DFT results

Co4 Fe1 O8 Sb1 (#12); r2SCAN; largest spin moment on one atom 4.070 μB